First-principles data

Compound, Method, Bulk modulus K [GPa]
full-Heusler Fe₂TaAl, r2SCAN meta-GGA, 239